- amorphous HfO₂ film surface with an areal OH density of 6.7/nm², reaction [C5H7O2]* + MoCl5 → Cl* + [C5H7O2]MoCl4* at a full inhibitor layer of acetylacetone (enol) (bound by Hacac + OH* → C5H7O2* + H2O; 3.3 per nm²), A = 1.19 nm² per cell: rev-vdW-DF2//r²SCAN+rVV10 (remark: not checked against measurements; one patch of a glass that a learned potential made) transition-state level, with the zero of energy at the separated reactants 0.72 eV, ΔE_rxn (separated reactants → adsorbed products) 0.18 eV
- bare Ru(0001), reaction HfCl4 → HfCl3* + Cl* at a full inhibitor layer of octylphosphonic acid (bound by OctPO3H2 → PC8H18O3* + ½ H2; 5.7 per nm²), 1.57 nm² cell: optB88-vdW//r²SCAN+rVV10 (remark: not checked against measurements; from a constrained structure, not a true saddle; includes a rearrangement of the surface) transition-state level, with the zero of energy at the separated reactants 3.38 eV, E_a from the adsorbed state 3.90 eV, ΔE_TS, inhibited minus uninhibited surface, each at its best site 5.63 eV
- clean TiN (100) facet, reaction [C6H6N]* + Ru(chd)(CO)3 → [C6H6N]Ru(chd)(CO)2* + CO (Ru(chd)(CO)3 = tricarbonyl(1,3-cyclohexadiene)ruthenium) at a full inhibitor layer of aniline (bound by aniline → C6H6N* + ½ H2; 4.5 per nm²), less one molecule per cell,, A = 1.78 nm² per cell: rev-vdW-DF2//r²SCAN+rVV10 (remark: not checked against measurements; a spectator ligand has slipped on or left its metal; an unconfirmed saddle) transition-state level, with the zero of energy at the separated reactants 2.11 eV, E_a from the adsorbed state 2.61 eV
- bare tungsten(110), reaction HfCl4 → HfCl3* + Cl* at a full inhibitor layer of CF3C2H4SH (bound by CF3C2H4SH → C3H4SF3* + ½ H2; 6.1 per nm²), A = 1.48 nm² per cell: optB88-vdW//r²SCAN+rVV10 (remark: not checked against measurements; a higher saddle may lie on the way; an inhibitor lifts off the surface, over an unknown barrier; from a constrained structure, not a true saddle; includes a rearrangement of the surface; the inhibitors move aside, over an unknown barrier; the top may be a constrained point on the way into the layer) transition-state level, with the zero of energy at the separated reactants 2.74 eV, ΔE_TS, inhibited minus uninhibited surface, each at its best site 5.18 eV
- bare Cu(111), reaction Ru(PhEt)(Et-chd) → Ru(PhEt)* + Et-chd* (Ru(PhEt)(Et-chd) = (1-ethyl-1,4-cyclohexadiene)(ethylbenzene)ruthenium) at a full inhibitor layer of 3-hexyne (bound by hexyne → C6H9* + ½ H2; 2.7 per nm²), 1.48 nm² cell: r²SCAN+rVV10 (remark: not checked against measurements; a surface atom is drawn up, over an unknown barrier; from a constrained structure, not a true saddle) transition-state level, with the zero of energy at the separated reactants 3.32 eV, E_a from the adsorbed state 4.05 eV, ΔE_TS, inhibited minus uninhibited surface, each at its best site 3.60 eV